Computed values

At the HSE06 on r2SCAN geometries level, an O atom (bonded to 2 In and 1 Zn; 3.29 Å from the defect) at an O vacancy holding one H (charge +1; as H on metal; the missing O was bonded to 1 In, 1 Ga and 1 Zn; nearest metals Ga at 1.8 Å, Zn at 1.9 Å, In at 2.2 Å, Zn at 3.2 Å and Ga at 3.2 Å) in a-InGaZnO$_{4}$ (cooling rate 270 K/ps) (remark: such values missed their lab check; a learned potential made the glass) shows a ¹⁷O quadrupole coupling constant (C_Q) of 3.36 MHz.